{"compound": "Nb2ON2F", "space_group": "P-1", "method": "r2SCAN meta-GGA", "shear modulus [GPa]": 92, "Young's modulus [GPa]": 243}
{"compound": "hexagonal silver oxide", "space_group": "P-3m1", "method": "r2SCAN+rVV10", "shear modulus [GPa]": 26, "Young's modulus [GPa]": 73}
{"compound": "X2-scandium oxyorthosilicate", "space_group": "C2/c", "method": "r2SCAN meta-GGA", "shear modulus [GPa]": 70, "Young's modulus [GPa]": 178}
{"compound": "rhombohedral ScHf7B8C4", "space_group": "R3m", "method": "r2SCAN meta-GGA", "shear modulus [GPa]": 218, "Young's modulus [GPa]": 501}
{"compound": "CdPo", "space_group": "F-43m", "method": "r2SCAN meta-GGA", "shear modulus [GPa]": 11, "Young's modulus [GPa]": 31}
{"compound": "MnGe3O8", "space_group": "Cmmm", "method": "r2SCAN meta-GGA", "shear modulus [GPa]": 146, "Young's modulus [GPa]": 367}
{"compound": "PbBi6S4", "space_group": "R-3m", "method": "r2SCAN meta-GGA", "shear modulus [GPa]": 15, "Young's modulus [GPa]": 39}
{"compound": "monoclinic W6O15N", "space_group": "Pm", "method": "DFT (PBEsol)", "shear modulus [GPa]": 99, "Young's modulus [GPa]": 260}
{"compound": "tetragonal Be12BC5", "space_group": "P4/nmm", "method": "r2SCAN meta-GGA", "shear modulus [GPa]": 216, "Young's modulus [GPa]": 473}
{"compound": "orthorhombic MnPtO4", "space_group": "P21212", "method": "r2SCAN+U", "shear modulus [GPa]": 117, "Young's modulus [GPa]": 299}
{"compound": "trigonal Na2LiCl2", "space_group": "P-3m1", "method": "r2SCAN+rVV10", "shear modulus [GPa]": 9, "Young's modulus [GPa]": 24}
{"compound": "hexagonal La3NiRh2P3", "space_group": "P63/mmc", "method": "r2SCAN meta-GGA", "shear modulus [GPa]": 41, "Young's modulus [GPa]": 110}
{"compound": "tetragonal AgAlSi2As4", "space_group": "I-4", "method": "r2SCAN meta-GGA", "shear modulus [GPa]": 40, "Young's modulus [GPa]": 103}
{"compound": "monoclinic CrVO2(OH)2", "space_group": "P21/c", "method": "r2SCAN+rVV10", "shear modulus [GPa]": 109, "Young's modulus [GPa]": 277}
{"compound": "monoclinic LuYGaSbO7", "space_group": "C2/c", "method": "r2SCAN meta-GGA", "shear modulus [GPa]": 97, "Young's modulus [GPa]": 246}
{"compound": "tetragonal MgScZr2N4", "space_group": "P4/mmm", "method": "r2SCAN meta-GGA", "shear modulus [GPa]": 175, "Young's modulus [GPa]": 419}